Simulation summary

compound & functional & calculated min. direct gap [eV] & measured \\
\hline
defect chalcopyrite zinc indium telluride & HSE06 & 1.693 & smallest direct gap 1.87 eV (reflectivity) \\